{"formula": "one Hf atom on free-standing monolayer GaSe with one Se vacancy in the upper face", "xc": "rev-vdW-DF2 on r²SCAN+rVV10 geometries", "remark": "the same calculation in r2SCAN+rVV10 missed its lab check; the highest hop lies on one face, not in the crossing", "energy relative to the free atom (at the transition state for passing through) [eV]": -2.47, "energy relative to an adatom on the pristine sheet (at the transition state for passing through) [eV]": -1.44}
{"formula": "reaction Pt(MeCp)(CH3)3(g) + 18 N2O(g) → Pt(s) + 9 CO2(g) + 8 H2(g) + 18 N2(g)", "xc": "rev-vdW-DF2", "remark": "this method missed its lab check, putting depositions too far uphill", "electronic reaction energy [eV]": -40.57, "reaction free energy with each gas at 1 bar (200 °C) [eV]": -52.95, "reaction free energy with each gas at 1 bar (300 °C) [eV]": -55.07, "reaction free energy with each gas at 1 bar (400 °C) [eV]": -57.25}